DFT results

AsSCl (space group P6₃mc) / LDA / mean electron mass 0.49 m_e
ordered CdS₀.₅Se₀.₂₅Te₀.₂₅ (space group I4̄2m) / M06-SX / mean electron mass 0.12 m_e
Ir4As4Se3S (space group R3) / r²SCAN / mean electron mass 0.75 m_e
YTaN₂O (space group Pmc2₁) / HLE17 / mean electron mass 0.73 m_e
LiTlS (space group P4/nmm) / vdW-DF2 (remark: doubtful) / mean electron mass 0.32 m_e
KLaSnF₆ (space group P3) / LDA / mean electron mass 1.53 m_e
Na₂AcScSe₄ (space group P2/m) / GGA-PBEsol (remark: doubtful) / mean electron mass 0.64 m_e
SnPbAuBr₇ (space group P1) / r2SCAN-L (remark: doubtful) / mean electron mass 1.27 m_e
BaMgS₂ (space group Pnma) / PBEsol+D3 / mean electron mass 0.48 m_e
ordered Mg₀.₄Cd₀.₄Hg₀.₂Te (space group R3m) / AM05 / mean electron mass 0.07 m_e
SrGa₂Ge₂O₈ (space group P3̄) / GGA-PBEsol / mean electron mass 0.39 m_e
B₃N₂P (space group I4̄m2) / SCAN / mean electron mass 0.44 m_e